Calculated properties

Formula	Symmetry	System	Theory	Remark	Result
Co3Pd	P4/mmm	Au substitutional on Pd (Au_Pd), substitution level 1/8	r2SCAN	doubtful: it includes the strain energy of another functional's geometry	ΔE_sub 0.4 eV
GeMoZr(010)	Pnma	7.1 Å thick film	PBEsol	-	density of states within about 0.2 eV of the Fermi energy 0.611 states/eV per atom
pyrite-type N2Si	-	Mo substitutional on Si (Mo_Si), substitution level 1/16	PBEsol+SOC	-	net spin magnetic moment per cell 1.996 μB; max. atomic spin moment ms 1.628 μB; largest orbital moment magnitude on any atom 0.024 μB
Cu4Pt5(100)	I4/mmm	8.1 Å thick film	HSE06	-	density of states within about 0.2 eV of the Fermi energy 0.466 states/eV per atom